DFT results

Crystal, Case, Functional, Remark, "σ_peak (O K-edge absorption, 1st of 2 peaks) [Mb]", O K-edge absorption cross section at the 2nd of 2 peaks [Mb]
"a-InGaZnO4 (low density, 4.75 g/cc)", "O atom (neighbours Ga at 1.83 Å (which has 4 O), Ga at 1.87 Å (4 O), Zn at 2.06 Å (4 O)), pristine structure from quench run 5, 1 eV line broadening, absolute energy scale set by the measured peak of ZnO", r2SCAN with half a core hole, not checked against measurements; a learned potential made the glass, 1.18, 0.85